Computed values

Ba2SeH2 (P-3m1, no. 164) | hybrid DFT (HSE06) | theoretical energy band gap 2.93 eV